{"formula": "stannite copper manganese tin selenide", "observed": "density 5.43 g/cm³ (tetragonal, X-ray density)", "xc": "r²SCAN+rVV10", "crystal density [g cm⁻³]": 5.48, "E_compound − E_competing phases [meV/atom]": 20}
{"formula": "LiNaS", "sg": "P-43m, No. 215", "xc": "r²SCAN+rVV10", "V/N [A^3/atom]": 19.0}
{"formula": "TcCs2F6", "sg": "P-3m1, No. 164", "xc": "a test of r²SCAN's magnetic order (no splitting calculated)", "average altermagnetic spin splitting (HSE06) [eV]": 0.000}
{"formula": "V4Na2O11", "sg": "C2/m, No. 12", "xc": "r²SCAN+rVV10", "bulk modulus [GPa]": 77}